DFT results

tetrabromosilane [P2_1/c, No. 14], +1.5% uniaxial strain along [001] by r2SCAN+rVV10 -> m_h* (harmonic average over directions) 2.312 m0
HfTaC [R3m] by MS2 -> theoretical VBM–CBM gap 0.00 eV
InAl5Sb6 [C222, No. 21], +3.6% uniaxial strain along [100], other dimensions held by PBE -> theoretical VBM–CBM gap 0.90 eV
ScGa2Al3N6 [P3m1, No. 156] by MACE-MPA-0 (machine-learned potential) -> volume 11.6 Å³/atom